Computed values

## missing N atom near the interface of a Si₃N₄ film on Si(001), 4.3 Å into the amorphous Si3N4 from interface 2, at a site bonded to 3 Si
HSE06 hybrid DFT results
remark: one site in one model; this method missed its lab check
isotropic Si-29 hyperfine coupling of the atom with the most spin (charge state 0): -804.3 MHz

## O vacancy near the SiO₂/4H-SiC(11̄00) interface, 5.5 Å into the amorphous SiO2 from interface 2, at a site bonded to 2 Si
HSE06 hybrid DFT results
remark: one site in one model; this method missed its lab check
isotropic Si-29 hyperfine coupling of the atom with the most spin (charge state +1): -1224.7 MHz

## interface between SiO₂ and Si(001) in model 4, Si dangling bond (backed by three Si, a model of the Pb1 centre) near the interface, 0.8 Å into the Si from interface 2
HSE06 hybrid DFT results
remark: one site in one model; this method missed its lab check
isotropic Si-29 hyperfine coupling of the atom with the most spin (charge state 0): -320.5 MHz